## Ca6Sn2O in P-3m1, neutral Ca vacancy, 27-atom cell, from the pure elements
r²SCAN results
formation energy: 1.44 eV

## Al7 As3 P3 Sb1 in Imm2, neutral vacant phosphorus site (Va_{P}) (site 1 of 3), 28-atom supercell, elemental reference states
GGA-PBEsol results
formation energy: 3.63 eV

## Ga3 N2 P1 in I-4m2, neutral vacant gallium site (Va_{Ga}) (next to 2 N and 2 P), 30-atom supercell, elemental reference states
r²SCAN results
formation energy: 2.41 eV

## Ga5 Ta6 in P6_3/mmc, neutral gallium self-interstitial (Ga_{i}), 44-site supercell, μ_Ta at the Ta-rich limit
r²SCAN results
formation energy: 0.42 eV

## Al1 Ba1 O6 Ti2 in Cm, neutral vacant titanium site (Va_{Ti}) (5-fold site), 30-atom supercell, elemental reference states
PET-OMat-S (machine-learned potential) results
formation energy: 3.79 eV

## As2 La2 Pd1 in P6_3/mmc, neutral lanthanum on the palladium site (La_{Pd}), 30-atom supercell, elemental reference states
MACE-MPA-0 (machine-learned potential) results
formation energy: 2.18 eV

## Au1 Cu2 Pd5 in I4/mmm, neutral carbon interstitial (C_{i}), 32-atom supercell, elemental reference states
r²SCAN results
formation energy: 1.23 eV

## Al2 Cu1 Ni1 Ru2 in P4mm, neutral nickel on the copper site (Ni_{Cu}), 24-atom supercell, elemental reference states
r2SCAN+rVV10 results
formation energy: -0.11 eV

## Ge1 Ni1 Pd1 in P4/nmm, neutral germanium on the palladium site (Ge_{Pd}), 24-atom supercell, elemental reference states
HSE06 results
remark: doubtful: it includes the strain energy of another functional's geometry
formation energy: 2.99 eV

## Ba4 Ga3 Ge1 in Pmm2, neutral germanium on the gallium site (Ge_{Ga}) (site 2 of 3), 32-atom supercell, elemental reference states
SOGGA11 results
remark: doubtful: it includes the strain energy of another functional's geometry
formation energy: -0.64 eV

## Ga1 In1 Sr1 Zn2 in I4mm, neutral vacant zinc site (Va_{Zn}), 25-atom supercell, elemental reference states
PET-OMAD-S (machine-learned potential) results
formation energy: 0.74 eV

## InGa5AlAs7 in R3m, neutral As vacancy (site 7 of 7), 42-atom cell, from the pure elements
SevenNet-0 (machine-learned potential) results
formation energy: 2.79 eV

## Pb3 S1 Se3 Sn1 in P1, neutral sulfur on the lead site (S_{Pb}) (site 2 of 3), 32-atom supercell, elemental reference states
MACE-MPA-0 (machine-learned potential) results
formation energy: 2.05 eV

## ordered In0.25Ga0.75Se in Pmm2, neutral vacant indium site (Va_{In}), 32-atom supercell, elemental reference states
r2SCAN+D3(BJ) results
remark: doubtful: it includes the strain energy of another functional's geometry
formation energy: 2.53 eV

## ordered Sc0.625In0.25Al0.125N in C222, neutral aluminum on the indium site (Al_{In}), 48-atom supercell, elemental reference states
r2SCAN+rVV10 results
formation energy: -2.67 eV

## In8P5As3 in P3m1, neutral In interstitial, 48-atom cell, from the pure elements
MACE-MPA-0 (machine-learned potential) results
formation energy: 2.03 eV

## F1 Na1 O4 S1 Zn1 in C2/c, neutral vacant oxygen site (Va_{O}) (site 2 of 2), 32-atom supercell, elemental reference states
MACE-MPA-0+D3(BJ) (machine-learned potential) results
formation energy: 2.95 eV

## AgMnBr3 in C2/m, neutral Br vacancy (site 2 of 2), 30-atom cell, from the pure elements
LDA results
remark: doubtful: it includes the strain energy of another functional's geometry
formation energy: 3.45 eV

## Al4 Co2 Cu1 Ru1 in R-3m, neutral vacant aluminum site (Va_{Al}) (next to 4 Co, 3 Cu and 1 Ru), 32-atom supercell, elemental reference states
optB86b-vdW results
remark: doubtful: it includes the strain energy of another functional's geometry
formation energy: 2.52 eV

## Cd3 S1 Te5 Zn3 in P1, neutral vacant tellurium site (Va_{Te}) (site 5 of 5), 24-atom supercell, elemental reference states
AM05 results
remark: doubtful: it includes the strain energy of another functional's geometry
formation energy: 2.50 eV

## Ba1 In8 Mg4 in C2/m, neutral nitrogen interstitial (N_{i}), 26-atom supercell, elemental reference states
r²SCAN results
formation energy: 0.19 eV

## Fe8 Mg1 Ta3 in Cm, neutral oxygen interstitial (O_{i}), 36-atom supercell, elemental reference states
r2SCAN+rVV10 results
remark: doubtful: it includes the strain energy of another functional's geometry
formation energy: -1.55 eV

## Fe6GaGe in P-6m2, neutral Ge-on-Fe antisite (site 2 of 2), 24-atom cell, from the pure elements
MS-B86bl results
remark: doubtful: it includes the strain energy of another functional's geometry
formation energy: 0.76 eV

## O5 P1 Pd1 Sr1 in C2/c, neutral lithium interstitial (Li_{i}), 32-atom supercell, elemental reference states
LDA results
remark: doubtful: it includes the strain energy of another functional's geometry
formation energy: -3.22 eV

## ScAl5N6 in P-4m2, neutral H interstitial, 48-atom cell, from the pure elements
HSE06 results
remark: doubtful: it includes the strain energy of another functional's geometry
formation energy: 1.89 eV

## Ru5 Ta2 V1 in Pbam, neutral tantalum on the vanadium site (Ta_{V}), 32-atom supercell, elemental reference states
PET-MAD-S 1.6 (machine-learned potential) results
formation energy: -0.18 eV

## Ag1 Pd8 Zn2 in C2/m, neutral hydrogen interstitial (H_{i}), 33-atom supercell, elemental reference states
r2SCAN+SOC results
remark: doubtful: it includes the strain energy of another functional's geometry
formation energy: -0.05 eV

## Ga6NP2As3 in C2, neutral As-on-P antisite (site 2 of 2), 36-atom cell, from the pure elements
GGA-PBEsol results
formation energy: 0.35 eV

## Mg3 Ni4 Sc1 in P4/mmm, neutral vacant nickel site (Va_{Ni}) (next to 8 Mg and 6 Ni), 32-atom supercell, elemental reference states
SevenNet-l3i5 (machine-learned potential) results
formation energy: 0.43 eV

## Pd9 Ta2 V1 in P4/mmm, neutral vacant palladium site (Va_{Pd}) (site 2 of 4), 24-atom supercell, elemental reference states
GGA-PBEsol results
remark: not the ground state
formation energy: 2.41 eV

## ZrPdSi in Pnma, neutral Pd-on-Zr antisite, 24-atom cell, from the pure elements
HSE06 results
remark: doubtful: it includes the strain energy of another functional's geometry
formation energy: 2.38 eV

## Al4 Cu3 Pt2 in P2/m, neutral boron interstitial (B_{i}), 36-atom supercell, elemental reference states
SG4 results
remark: doubtful: it includes the strain energy of another functional's geometry
formation energy: 0.50 eV